Calculated properties

| formula | symmetry | system | method | remark | static dielectric constant |
|---|---|---|---|---|---|
| NaScBa2O4 | P4/mmm, #123 | - | r2SCAN | doubtful | 26.9 |
| SrBa2SO6 | Fm-3m, #225 | external pressure of 4.5 GPa | PBEsol | - | 14.9 |